{"compound": "K3H2Br", "space_group": "P-3m1", "method": "LDA", "remark": "doubtful", "electron effective mass [mₑ]": 0.45}